{"formula": "cadmium mercury zinc sulfide (CdHgZn₂S₄)", "sg": "P4̄2m, tetragonal", "xc": "Stillinger-Weber (force field)", "elastic stiffness constant C44 [GPa]": 25.96, "Voigt-Reuss-Hill Poisson ratio ν_VRH": 0.337, "longitudinal wave velocity of the polycrystalline aggregate [km s⁻¹]": 4.590, "S-wave velocity of the polycrystalline material [km s⁻¹]": 2.274, "θ_D from elastic constants [K]": 270.2}
{"formula": "SnGeS₄", "sg": "P2₁, monoclinic", "xc": "PET-MAD-S 1.6 (machine-learned potential)", "S-wave velocity of the polycrystalline material [km s⁻¹]": 1.577, "θ_D from elastic constants [K]": 174.1}